First-principles data

ωB97M-V without VV10//ωB97X-D3(BJ) gives gaseous TiCl3(NHtBu) (name: (tert-butylamido)trichlorotitanium) (remark: not checked against measurements) an electronic contribution to the mean static polarizability of 20.6 Å³.
ωB97M-V without VV10//ωB97X-D3(BJ) predicts that gaseous AuCl(PF3) (name: chloro(trifluorophosphine)gold) (remark: not checked against measurements) has an electronic contribution to the mean static polarizability of 10.5 Å³.
ωB97M-V without VV10//ωB97X-D3(BJ) predicts that gaseous Hf(tBu)(OMe)3 (name: (tert-butyl)trimethoxohafnium) (remark: not checked against measurements) has an electronic contribution to the mean static polarizability of 21.8 Å³.
ωB97M-V without VV10//ωB97X-D3(BJ) predicts that gaseous GeCl3(NEtMe) (name: trichloro(ethylmethylamino)germane) (remark: not checked against measurements) has an electronic contribution to the mean static polarizability of 17.2 Å³.
ωB97M-V without VV10//ωB97X-D3(BJ) predicts that gaseous C2F5I (name: pentafluoroiodoethane) (remark: not checked against measurements) has an electronic contribution to the mean static polarizability of 9.48 Å³.
ωB97M-V without VV10//ωB97X-D3(BJ) predicts that gaseous GaMe3(AsH3) (name: (arsine)trimethylgallium) (remark: not checked against measurements) has an electronic contribution to the mean static polarizability of 15.7 Å³.
ωB97M-V without VV10//ωB97X-D3(BJ) gives gaseous RuOBr3 (name: tribromooxoruthenium) (remark: not checked against measurements) an electronic contribution to the mean static polarizability of 16.8 Å³.
ωB97M-V without VV10//ωB97X-D3(BJ) predicts that gaseous TeH(OEt) (name: ethoxohydridotellurium) (remark: not checked against measurements) has an electronic contribution to the mean static polarizability of 10.8 Å³.
ωB97M-V without VV10//ωB97X-D3(BJ) predicts that gaseous V(OiPr)2 (name: diisopropoxovanadium) (remark: not checked against measurements) has an electronic contribution to the mean static polarizability of 18.7 Å³.
ωB97M-V without VV10//ωB97X-D3(BJ) predicts that gaseous In(NCO) (name: (isocyanato)indium) (remark: not checked against measurements) has an electronic contribution to the mean static polarizability of 9.57 Å³.
ωB97M-V without VV10//ωB97X-D3(BJ) predicts that gaseous Ga(NEtMe)3 (name: tris(ethylmethylamido)gallium) (remark: not checked against measurements) has an electronic contribution to the mean static polarizability of 25.1 Å³.
ωB97M-V without VV10//ωB97X-D3(BJ) predicts that gaseous SiMe3(nBu) (name: butyltrimethylsilane) (remark: not checked against measurements) has an electronic contribution to the mean static polarizability of 17.2 Å³.
ωB97M-V without VV10//ωB97X-D3(BJ) gives gaseous MoBr(CO) (name: bromo(carbonyl)molybdenum) (remark: not checked against measurements) an electronic contribution to the mean static polarizability of 13.1 Å³.
ωB97M-V without VV10//ωB97X-D3(BJ) gives gaseous Zn(dmae) (name: (2-dimethylaminoethoxo)zinc) (remark: not checked against measurements) an electronic contribution to the mean static polarizability of 14.6 Å³.
ωB97M-V without VV10//ωB97X-D3(BJ) gives gaseous Hf(NCO) (name: (isocyanato)hafnium) (remark: not checked against measurements) an electronic contribution to the mean static polarizability of 16.1 Å³.
ωB97M-V without VV10//ωB97X-D3(BJ) predicts that gaseous Ru(OMe) (name: methoxoruthenium) (remark: not checked against measurements) has an electronic contribution to the mean static polarizability of 9.35 Å³.
ωB97M-V without VV10//ωB97X-D3(BJ) predicts that gaseous Ir(MeCp)(CO)2 (name: dicarbonyl(methylcyclopentadienyl)iridium) (remark: not checked against measurements) has an electronic contribution to the mean static polarizability of 19.2 Å³.
ωB97M-V without VV10//ωB97X-D3(BJ) predicts that gaseous WCl5(SMe2) (name: pentachloro(dimethyl sulfide)tungsten) (remark: not checked against measurements) has an electronic contribution to the mean static polarizability of 25.0 Å³.
ωB97M-V without VV10//ωB97X-D3(BJ) gives gaseous MoCl4Br (name: bromotetrachloromolybdenum) (remark: not checked against measurements) an electronic contribution to the mean static polarizability of 19.5 Å³.
ωB97M-V without VV10//ωB97X-D3(BJ) gives gaseous TiCl3(OtBu) (name: (tert-butoxo)trichlorotitanium) (remark: not checked against measurements) an electronic contribution to the mean static polarizability of 20.0 Å³.
ωB97M-V without VV10//ωB97X-D3(BJ) gives gaseous AuI2 (name: gold diiodide) (remark: not checked against measurements) an electronic contribution to the mean static polarizability of 50.6 Å³.
ωB97M-V without VV10//ωB97X-D3(BJ) predicts that gaseous ZnI (name: zinc monoiodide) (remark: not checked against measurements) has an electronic contribution to the mean static polarizability of 10.6 Å³.
ωB97M-V without VV10//ωB97X-D3(BJ) predicts that gaseous Sn(CF3) (name: (trifluoromethyl)tin) (remark: not checked against measurements) has an electronic contribution to the mean static polarizability of 9.26 Å³.
ωB97M-V without VV10//ωB97X-D3(BJ) predicts that gaseous Pt(CO)3 (name: tricarbonylplatinum) (remark: not checked against measurements) has an electronic contribution to the mean static polarizability of 12.1 Å³.
ωB97M-V without VV10//ωB97X-D3(BJ) predicts that gaseous AlBr3(C2H4) (name: tribromo(ethylene)aluminium) (remark: not checked against measurements) has an electronic contribution to the mean static polarizability of 16.8 Å³.
ωB97M-V without VV10//ωB97X-D3(BJ) predicts that gaseous NFBr (name: bromofluoronitrogen) (remark: not checked against measurements) has an electronic contribution to the mean static polarizability of 5.14 Å³.
ωB97M-V without VV10//ωB97X-D3(BJ) gives gaseous SnCl3(NH2) (name: amidotrichlorotin) (remark: not checked against measurements) an electronic contribution to the mean static polarizability of 13.1 Å³.
ωB97M-V without VV10//ωB97X-D3(BJ) predicts that gaseous InH2(NEt2) (name: (diethylamido)dihydridoindium) (remark: not checked against measurements) has an electronic contribution to the mean static polarizability of 14.9 Å³.
ωB97M-V without VV10//ωB97X-D3(BJ) gives gaseous RhCp(PH3) (name: (cyclopentadienyl)(phosphine)rhodium) (remark: not checked against measurements; a ground state's spin is unsure) an electronic contribution to the mean static polarizability of 18.1 Å³.
ωB97M-V without VV10//ωB97X-D3(BJ) gives gaseous Mo(cod)(CO)4 (name: tetracarbonyl(1,5-cyclooctadiene)molybdenum) (remark: not checked against measurements) an electronic contribution to the mean static polarizability of 28.7 Å³.
ωB97M-V without VV10//ωB97X-D3(BJ) predicts that gaseous In(iPr)2 (name: diisopropylindium) (remark: not checked against measurements) has an electronic contribution to the mean static polarizability of 19.5 Å³.
ωB97M-V without VV10//ωB97X-D3(BJ) predicts that gaseous Li(allyl) (name: (allyl)lithium) (remark: not checked against measurements) has an electronic contribution to the mean static polarizability of 8.66 Å³.